Simulation summary

formula & space group & functional & remark & enthalpy of formation [eV per atom] \\
\hline
Hf6PtSn & P3 & DFT (r2SCAN) & - & -0.4 \\
MgGeIn2O5 & P3m1 & RPA@r2SCAN & - & -1.6 \\
HfPt₂Se₅Te & Cm, No. 8 & r2SCAN+rVV10 & - & -0.7 \\
SrCuSF & P4/nmm & OFR2 & - & -2.2 \\
KAsSeTe & R3m, No. 160 & DFT (r2SCAN) & - & -0.5 \\
Sr₄In₂Ag₆Sn₃Ge₅ & Fmm2, No. 42 & r2SCAN+SOC & doubtful: it includes the strain energy of another functional's geometry & -0.4 \\
intermetallic Sr₃Ca₃Zn₂ & Pmma, No. 51 & DFT (r2SCAN) & - & -0.1 \\
tin lead silicide SnPb₉Si₂ & P4̄m2, No. 115 & hybrid DFT (HSE06) & doubtful: it includes the strain energy of another functional's geometry & 0.3 \\
YInCu₂O₂Se₂ & P4mm, No. 99 & WC & doubtful: it includes the strain energy of another functional's geometry & -1.3 \\
SnPt₂SSe₅ & P3m1, No. 156 & r2SCAN+rVV10 & - & -0.4 \\
lanthanum niobium oxide La₅Nb₂O₁₂ & C2/m, No. 12 & DFT-PBEsol & - & -3.3 \\
intermetallic Y₂CoPt & P4/mmm, No. 123 & SevenNet-l3i5 (machine-learned potential) & - & -0.7 \\
CsScSe2 & C2/c & DFT-PBEsol & - & -1.5 \\
BaAsTe₂F & C2/m, No. 12 & r2SCAN+D3(BJ) & - & -1.6 \\
In8Al2P8BiSb & Pm & vdW-DF2 & - & -0.2 \\
intermetallic MgIr₂Ga₂ & P4/mbm, No. 127 & DFT-PBEsol & - & -0.5 \\